B3LYP-D4/C-PCM with 12 explicit outer waters predicts that [Ir(C6H5N3)(OH)(H2O)4]²⁺(aq) (octahedral, singlet, ligand bound by 1 ring N, protonated at ring N; ligand, in any protonation state: benzotriazole) has a mean coordination bond length ⟨Ir–N(ring)⟩ of 2.014 Å, an average Ir–O(hydroxide) bond length of 2.037 Å, a mean Ir–O(water) bond distance of 2.083 Å, a number of H-bonds donated by the solute to the outer waters of 9 and a no. of H-bonds accepted from outer H₂O of 3.